Calculated properties

amorphous HfO₂ with 6.7 OH groups/nm², F atom (bonded to S; F-S 1.66 Å) of intact adsorbed SF4, coverage 0.84 per nm² / PBEsol ΔSCF on r2SCAN+rVV10 geometries (remark: its lab check passed, but had no case like this; one small patch, and a learned potential made the glass) / core-level F 1s binding energy (from the vacuum level of the adsorbate-free surface, calibrated to one measured line): 691.42 eV